- Si(111) with a monolayer of H (one on each outermost Si atom), etch step (*Si)GeH2(OH) + H2O(g) → *SiH + GeH2(OH)2(g) (H2O breaking the last Ge-Si back bond), computational cell spanning 1.15 nm² in the surface plane: r²SCAN+rVV10 (remark: its k-points omit Γ, so the gap may be too wide; the reference surface relaxed to a lower form) highest occupied level of the slab relative to the vacuum level before reaction -5.31 eV, energy of the lowest unoccupied state of the initial slab, referenced to vacuum -3.88 eV, top of the slab's occupied states relative to vacuum at the end of the step, with any evolved gas removed -5.05 eV
- (0001) surface of β-Si3N4 covered with NH2 (6.0 nm⁻²) and NH (6.0 nm⁻²), reaction N-H* + AlMe2(OiPr) → N-AlMe2* + iPrOH (first ligand exchange), calculated in a cell of 1.50 square nanometers: r²SCAN+rVV10 highest occupied level of the slab relative to the vacuum level before the reaction -4.24 eV, E_LUMO of the slab vs. vacuum (before the step) -0.54 eV, Δμz per cell at the TS relative to the surface before reaction (z along the outward normal) -0.21 e Å
- amorphous SiO2 with 4.1 OH per nm², etch step (*O)SiF3 + MeOH(g) → *OH + SiF3(OCH3)(g) (MeOH breaking the last Si-O back bond; once the site has reacted with 2 HF), at the Si that starts bonded to F at 1.56, F at 1.57, F at 1.57 and O at 1.60 Å, whose 1.60 Å bond breaks, 1.45 nm² cell: r²SCAN+rVV10 (remark: one patch of a glass that a learned potential made; one site of one small amorphous model; the surface is metastable, as it has a lower form) highest occupied level of the slab relative to the vacuum level before reaction -8.19 eV, energy of the lowest unoccupied state of the initial slab, referenced to vacuum -1.76 eV, top of the slab's occupied states relative to vacuum at the end of the step, with any evolved gas removed -7.67 eV, position of the slab's lowest empty electronic level after the step and loss of any gaseous product (vacuum level set to zero) -1.59 eV
- clean GaN(10-10) surface, etch step CH3Cl(g) → CH3 (on 1 N) + Cl (on 1 Ga) (CH3Cl breaking its C-Cl bond), computational cell spanning 0.99 nm² in the surface plane: r²SCAN+rVV10 highest occupied level of the slab relative to the vacuum level before reaction -5.88 eV, energy of the lowest unoccupied state of the initial slab, referenced to vacuum -3.96 eV, transition-state shift in the cell's outward dipole moment, referenced to the surface before the step 0.13 e Å
- AlN(10-10), with one NH2 on each top Al and one H on each top N, etch step *Al + *NH2 + HF(g) → *Al-F + NH3(g) (HF turning NH2 into NH3), 0.93 nm² cell: r²SCAN+rVV10 highest occupied level of the slab relative to the vacuum level before reaction -5.28 eV, energy of the lowest unoccupied state of the initial slab, referenced to vacuum -1.13 eV, top of the slab's occupied states relative to vacuum at the end of the step, with any evolved gas removed -5.56 eV, position of the slab's lowest empty electronic level after the step and loss of any gaseous product (vacuum level set to zero) -1.38 eV
- amorphous HfO2 after Cl-for-OH substitution at 5.0 nm⁻², from an initial OH coverage of 6.7 nm⁻², simulation cell with a 1.20 nm² cross-section parallel to the surface: r²SCAN+rVV10 (remark: a rebuilt layer, which a real surface needn't reach; one patch of a glass that a learned potential made) highest occupied energy level of the slab with respect to vacuum -7.72 eV, CBM of the slab vs. vacuum -3.43 eV
- H-terminated Si0.5Ge0.5(100)-(2×1) with one H per dimer atom, etch step (*Ge)2SiH2 → the surface without it + SiH2(g) (SiH2 leaving; once the site has reacted with 1 H2), 1.22 nm² slab cell, reaction at the Si with starting bonds of 1.49 and 1.49 Å to H and 2.38 and 2.38 Å to Ge, of which the 2.38 Å one is cleaved: r²SCAN+rVV10 (remark: its k-points omit Γ, so the gap may be too wide; one random arrangement of the alloy) highest occupied level of the slab relative to the vacuum level before reaction -5.06 eV, energy of the lowest unoccupied state of the initial slab, referenced to vacuum -3.34 eV, top of the slab's occupied states relative to vacuum at the end of the step, with any evolved gas removed -5.17 eV, position of the slab's lowest empty electronic level after the step and loss of any gaseous product (vacuum level set to zero) -4.45 eV
- hydroxylated α-Al2O3(0001), with 15.3 bridging OH per nm², after replacing 5.1 OH per nm² by Cl, 1.37 nm² cell: HSE06//r²SCAN+rVV10 (remark: a rebuilt layer, which a real surface needn't reach) highest occupied energy level of the slab with respect to vacuum -8.67 eV, CBM of the slab vs. vacuum -2.73 eV